Crystal	Symmetry	System	Functional	Remark	Result
monoclinic B₄P₂AsSb(010)	No. 8	film thickness 8.4 Å	BEEF-vdW	-	electron affinity 5.0 eV
tetragonal BaMn₂Ge₂(101)	No. 139	film thickness 11.5 Å	HISS	doubtful	work function 4.2 eV
monoclinic Pb₄TeSO₁₀	No. 8	-	r2SCAN	-	hole mass (harmonic mean over directions) 1.726 m_e; highest zone-centre vibration of the computed cell 1055 cm⁻¹; energy of mixing from Pb2SO5 and Pb2TeO5 in the C2/m structure 13.15 meV/atom
monoclinic WSTe	No. 8	V_{S} (q = 0) center (site 3 of 4), 24-atom supercell	optB88-vdW	-	calculated gap between filled and empty levels 0.025 eV
B1 ScS	-	W_{Sc} center, 1/16 substitution	r2SCAN+D3(BJ)-ATM	-	density of states within about 0.4 eV of the Fermi level 0.505 states/eV per atom
triclinic Cd₆HgTe₇	No. 1	-	HSE06	-	calculated widest gap near the Fermi level 1.255 eV; calculated gap between filled and empty levels 1.255 eV
tetragonal Fe₃Co₄	No. 139	Cᵢ (q = 0) center, 35-atom supercell	r2SCAN	-	largest shift of a host atom 0.334 Å
rhombohedral Sc₄IrPt₂Zn	No. 166	V_{Zn} (q = 0) center, 32 atoms per supercell, pure elements as reference	r2SCAN	-	formation energy 0.4 eV
MgCdTe2	R3m	Ga substituting for Mg (site 1 of 2), 1 in 8	MACE-MPA-0+D3(BJ) (machine-learned potential)	-	substitution energy 1.7 eV
monoclinic TiV₃Pd₈	No. 12	-	r2SCAN	-	density 10.14 g/cm³; mean distance to the nearest neighbour 2.647 Å; lattice constant a 9.093 Å; lattice constant b 8.335 Å; lattice constant c 4.648 Å; β of the conventional cell 102.1 °
K4ThO4	C2/m	neutral K vacancy (5-fold site), 27-atom cell, from the pure elements	r2SCAN	-	formation energy 3.0 eV
Sr2MgIn3Al4	P-4m2	Cd substituting for Al (site 1 of 3), 1 in 16	r2SCAN+rVV10	-	substitution energy -0.3 eV
triclinic CsS₃(010)	No. 2	film thickness 9.1 Å	HSE06	-	calculated smallest direct gap 2.976 eV
rhombohedral ordered AlAs₀.₄Sb₀.₆(112̄0)	No. 160	film thickness 6.3 Å	r2SCAN	-	surface energy 0.7 J/m²
tetragonal La₂PdGa(110)	No. 123	film thickness 5.1 Å	HSE06	doubtful: it includes the strain energy of another functional's geometry	surface energy 0.8 J/m²
PtNi2	Cmcm	(010) surface, 11.0 Å film	MS-B86bl	doubtful: it includes the strain energy of another functional's geometry	surface energy 2.1 J/m²